Crystal & Symmetry & Functional & Result \\
\hline
Cu$_3$TaSe$_2$Te$_2$ & Cmm2, No. 35 & DFT-PBEsol & θ$_D$ from the mean sound velocity 216.3 K \\
AlIn3Se4 & Pm-3m & DFT (LDA) & heat of formation -0.4 eV atom⁻¹ \\